Compound, Symmetry, Case, Functional, Result
RhSi, Pnma, Sb on Si's site, r2SCAN, QTAIM atomic charge q(Sb) 0.59 e; atomic magnetic moment of antimony 0 μB; V_rel 9.9 Å^3; shortest antimony-rhodium distance 2.54 Å; shortest antimony-silicon distance 2.78 Å
GaSb-I, -, "antimony antisite on the gallium site (SbGa), charge +2, atom: Sb with 4 Sb at 2.85 Å, part of the defect", r2SCAN, ground-state q_Bader(Sb) 0.03 e; Bader charge difference Δq of Sb (defective minus pristine crystal) 0.34 e
Rh, Fm-3m, "Sb migration by the vacancy mechanism, on Rh's site, paired with a vacancy of Rh", r2SCAN, Bader atomic charge of antimony in the transition-state configuration 0.68 e; Sb magnetic moment at the saddle point 0 μB; defect relaxation volume in the saddle-point configuration 3.4 Å^3; shortest Sb-Rh interatomic distance at the saddle point 2.65 Å
NiSi, "Pnma, no. 62", "one added atom of antimony, in a Si site, the original Si pushed off it", r2SCAN, QTAIM atomic charge q(Sb) 0.38 e; atomic magnetic moment of antimony 0 μB; V_rel 29.8 Å^3; shortest antimony-nickel distance 2.41 Å; shortest antimony-silicon distance 2.79 Å